{"formula": "Sb2O3", "sg": "Fdd2, No. 43", "xc": "GLLB-SC", "remark": "doubtful", "electron effective mass [electron masses]": 1.26}
{"formula": "TiNbB4", "sg": "P6/mmm", "xc": "r2SCAN", "elastic constant C33 [GPa]": 466.3, "elastic constant C44 [GPa]": 255.1, "Poisson's ratio (Hill average)": 0.155, "longitudinal speed of sound in a polycrystal [km/s]": 10.31, "transverse speed of sound in a polycrystal [km/s]": 6.590, "elastic Debye temperature [K]": 1042}
{"formula": "ScZn2Te3F", "sg": "P-6m2, No. 187", "xc": "PBEsol", "remark": "doubtful", "density of states within about 0.2 eV of the Fermi level [states/eV per atom]": 0.140}
{"formula": "Y2SSe2", "sg": "P-6m2", "xc": "r2SCAN", "remark": "doubtful: it includes the strain energy of another functional's geometry", "formation energy [eV per atom]": -2.01}